DFT results

gaseous Y(EtCp)3, name: tris(ethylcyclopentadienyl)yttrium | PBE0-D3(BJ)//ωB97X-D3(BJ) (remark: not checked against measurements) | IP_vert: 6.66 eV | adiabatic ionization potential: 6.57 eV
gaseous PtBr2, name: platinum dibromide | PBE0-D3(BJ)//ωB97X-D3(BJ) (remark: not checked against measurements) | IP_vert: 9.90 eV | VEA: 3.33 eV | electron affinity E(optimized neutral) − E(optimized anion): 3.42 eV | negative-ion vertical detachment energy: 3.56 eV
gaseous TaHCl2, name: dichlorohydridotantalum | CCSD(T)//ωB97X-D3(BJ) (remark: not checked against measurements) | IP_vert: 8.05 eV | adiabatic ionization potential: 7.85 eV | VEA: 1.10 eV
gaseous Mo(EtCp)(CO), name: carbonyl(ethylcyclopentadienyl)molybdenum | PBE0-D3(BJ)//ωB97X-D3(BJ) | IP_vert: 6.44 eV | adiabatic ionization potential: 6.22 eV
gaseous IrF2(NH2), name: amidodifluoroiridium | ωB97M-V//ωB97X-D3(BJ) (remark: not checked against measurements) | IP_vert: 9.16 eV | adiabatic ionization potential: 9.03 eV | VEA: 0.95 eV | electron affinity E(optimized neutral) − E(optimized anion): 2.12 eV | negative-ion vertical detachment energy: 2.67 eV
gaseous VCl3I, name: trichloroiodovanadium | PBE0-D3(BJ)//ωB97X-D3(BJ) (remark: not checked against measurements; the double hybrid and the other functionals disagree) | IP_vert: 9.06 eV
gaseous MoO2(NEtMe), name: (ethylmethylamido)dioxomolybdenum | r2SCAN-D4//ωB97X-D3(BJ) (remark: not checked against measurements) | IP_vert: 8.13 eV | adiabatic ionization potential: 7.77 eV | VEA: 1.17 eV | electron affinity E(optimized neutral) − E(optimized anion): 1.34 eV | negative-ion vertical detachment energy: 1.33 eV
gaseous W(NtBu)(NMe2), name: (tert-butylimido)(dimethylamido)tungsten | ωB97M-V//ωB97X-D3(BJ) (remark: not checked against measurements; a ground state's spin is unsure; spin-contaminated) | IP_vert: 7.00 eV | adiabatic ionization potential: 6.14 eV
gaseous LiMe, name: methyllithium | PBE0-D3(BJ)//ωB97X-D3(BJ) (remark: not checked against measurements) | IP_vert: 7.43 eV | adiabatic ionization potential: 6.77 eV | VEA: 0.40 eV
gaseous SiH2(NSi2H6), name: (disilylamido)dihydridosilicon | CCSD(T)//ωB97X-D3(BJ) (remark: not checked against measurements) | IP_vert: 7.73 eV | adiabatic ionization potential: 6.58 eV | VEA: 0.88 eV | electron affinity E(optimized neutral) − E(optimized anion): 1.74 eV | negative-ion vertical detachment energy: 2.56 eV
gaseous Al(OH2), name: aquaaluminium | ωB97M-V//ωB97X-D3(BJ) (remark: not checked against measurements; a structure keeps a stray imaginary mode; the neutral has a lower form) | IP_vert: 4.82 eV | adiabatic ionization potential: 4.82 eV | adiabatic electron affinity (rearranged anion): 2.80 eV
gaseous BH2(OSiMe3), name: (trimethylsiloxy)borane | CCSD(T)//ωB97X-D3(BJ) (remark: not checked against measurements) | IP_vert: 10.54 eV | adiabatic ionization potential: 9.64 eV
gaseous AlCl(SMe), name: chloro(methanethiolato)aluminium | B2GP-PLYP-D3(BJ)//ωB97X-D3(BJ) (remark: not checked against measurements) | IP_vert: 8.13 eV | adiabatic ionization potential: 7.21 eV | VEA: 1.47 eV | electron affinity E(optimized neutral) − E(optimized anion): 2.00 eV | negative-ion vertical detachment energy: 2.41 eV
gaseous Ga(CF3)2, name: bis(trifluoromethyl)gallium | r2SCAN-D4//ωB97X-D3(BJ) (remark: not checked against measurements) | IP_vert: 8.99 eV | adiabatic ionization potential: 7.93 eV | VEA: 1.97 eV | electron affinity E(optimized neutral) − E(optimized anion): 2.65 eV | negative-ion vertical detachment energy: 3.13 eV
gaseous In(EtCp)Me2, name: (ethylcyclopentadienyl)dimethylindium | r2SCAN-D4//ωB97X-D3(BJ) (remark: not checked against measurements) | IP_vert: 7.54 eV | adiabatic ionisation energy to the rearranged cation: 6.98 eV | adiabatic electron affinity (rearranged anion): 0.64 eV | vertical electron detachment energy of the rearranged anion: 1.47 eV
gaseous ReBr3, name: rhenium tribromide | B2GP-PLYP-D3(BJ)//ωB97X-D3(BJ) (remark: not checked against measurements) | IP_vert: 8.31 eV | adiabatic ionization potential: 7.81 eV | VEA: 2.54 eV | electron affinity E(optimized neutral) − E(optimized anion): 2.48 eV | negative-ion vertical detachment energy: 2.95 eV